First-principles data

DFT (r2SCAN) gives ZnO [P3m1] (+1.2% uniaxial strain along [11-20]) a photon energy at which the absorption coefficient reaches 10 μm⁻¹ of 3.035 eV, a reflectance at 589 nm of 12.55 %, a refractive index n (λ = 589 nm) of 2.041, an optical extinction coefficient at a wavelength of 589 nm of 0.297, a refractive index n (λ = 193 nm) of 2.013 and an optical extinction coefficient at a wavelength of 193 nm of 0.407. When unstrained ZnO (P63mc) is measured, the refractive index is 2.029 (at 589 nm).
DFT (PBEsol) predicts that Ti2PtNiSi2 (titanium platinum nickel silicide) [R3m, no. 160] (uniaxial ε_[11-20] = +2.4%, ε⊥ = 0) has a photon energy at which the absorption coefficient reaches 10 μm⁻¹ of 1.449 eV, a reflectance at 589 nm of 58.68 %, a refractive index n (λ = 589 nm) of 5.379, an optical extinction coefficient at a wavelength of 589 nm of 3.373, a refractive index n (λ = 193 nm) of 1.619 and an optical extinction coefficient at a wavelength of 193 nm of 2.561.
hybrid DFT (HSE06) gives Sr2AlTaO6 (strontium aluminum tantalum oxide) [P4/mmm, no. 123] (P4/mmm ordering, 33% unlike pairs) a photon energy at which the absorption coefficient reaches 10 μm⁻¹ of 5.057 eV, a reflectance at 589 nm of 10.77 %, a refractive index n (λ = 589 nm) of 1.977, an optical extinction coefficient at a wavelength of 589 nm of 0.000, a refractive index n (λ = 193 nm) of 2.460 and an optical extinction coefficient at a wavelength of 193 nm of 0.612.
DFT (r2SCAN) predicts that BaCu2SiTe4 [I222] has a photon energy at which the absorption coefficient reaches 10 μm⁻¹ of 2.147 eV, a reflectance at 589 nm of 30.23 %, a refractive index n (λ = 589 nm) of 3.379, an optical extinction coefficient at a wavelength of 589 nm of 0.444, a refractive index n (λ = 193 nm) of 1.512 and an optical extinction coefficient at a wavelength of 193 nm of 2.042.
DFT (r2SCAN) gives NaBe2Zn2P3 (sodium beryllium zinc phosphide) [R3m, no. 160] (R3m ordering, 50% unlike pairs) a photon energy at which the absorption coefficient reaches 10 μm⁻¹ of 2.230 eV, a reflectance at 589 nm of 32.54 %, a refractive index n (λ = 589 nm) of 3.630, an optical extinction coefficient at a wavelength of 589 nm of 0.291, a refractive index n (λ = 193 nm) of 1.329 and an optical extinction coefficient at a wavelength of 193 nm of 2.739.
mBJ predicts that thortveitite-type Sc2Ge2O7 (at 12 GPa) has a photon energy at which the absorption coefficient reaches 10 μm⁻¹ of 6.686 eV, a reflectance at 589 nm of 7.628 %, a refractive index n (λ = 589 nm) of 1.763, an optical extinction coefficient at a wavelength of 589 nm of 0.000, a refractive index n (λ = 193 nm) of 2.248 and an optical extinction coefficient at a wavelength of 193 nm of 0.024. In the lab, Sc2Ge2O7 (C2/m) at ambient pressure shows a refractive index of 1.847.
DFT (PBEsol) predicts that Fr3RbBrCl3 [Amm2, no. 38] (at the lattice parameters of Fr3KBrCl3) has a photon energy at which the absorption coefficient reaches 10 μm⁻¹ of 5.269 eV, a reflectance at 589 nm of 7.469 %, a refractive index n (λ = 589 nm) of 1.752, an optical extinction coefficient at a wavelength of 589 nm of 0.000, a refractive index n (λ = 193 nm) of 2.067 and an optical extinction coefficient at a wavelength of 193 nm of 0.458.
LAK predicts that LaHfSbO6 [P312, no. 149] (+1% biaxial strain parallel to (11-20)) has a photon energy at which the absorption coefficient reaches 10 μm⁻¹ of 5.113 eV, a reflectance at 589 nm of 10.40 %, a refractive index n (λ = 589 nm) of 1.952, an optical extinction coefficient at a wavelength of 589 nm of 0.000, a refractive index n (λ = 193 nm) of 2.325 and an optical extinction coefficient at a wavelength of 193 nm of 0.483.
DFT (PBEsol) gives Bi2VAsO8 [I-4, no. 82] a photon energy at which the absorption coefficient reaches 10 μm⁻¹ of 2.545 eV, a reflectance at 589 nm of 24.25 %, a refractive index n (λ = 589 nm) of 2.941, an optical extinction coefficient at a wavelength of 589 nm of 0.001, a refractive index n (λ = 193 nm) of 2.357 and an optical extinction coefficient at a wavelength of 193 nm of 1.838.
rev-vdW-DF2 gives AlB3N3P [P-6m2, no. 187] a photon energy at which the absorption coefficient reaches 10 μm⁻¹ of 2.079 eV, a reflectance at 589 nm of 27.95 %, a refractive index n (λ = 589 nm) of 3.159, an optical extinction coefficient at a wavelength of 589 nm of 0.490, a refractive index n (λ = 193 nm) of 1.973 and an optical extinction coefficient at a wavelength of 193 nm of 1.498.
DFT (PBEsol) gives Y2SiCrO8 [I-4] (at 6 GPa) a photon energy at which the absorption coefficient reaches 10 μm⁻¹ of 2.031 eV, a reflectance at 589 nm of 23.27 %, a refractive index n (λ = 589 nm) of 2.739, an optical extinction coefficient at a wavelength of 589 nm of 0.545, a refractive index n (λ = 193 nm) of 2.361 and an optical extinction coefficient at a wavelength of 193 nm of 0.681.
mBEEF gives SnNb2O6 (tin niobium oxide) [C2/c, no. 15] a photon energy at which the absorption coefficient reaches 10 μm⁻¹ of 2.601 eV, a reflectance at 589 nm of 22.93 %, a refractive index n (λ = 589 nm) of 2.837, an optical extinction coefficient at a wavelength of 589 nm of 0.044, a refractive index n (λ = 193 nm) of 1.933 and an optical extinction coefficient at a wavelength of 193 nm of 1.621.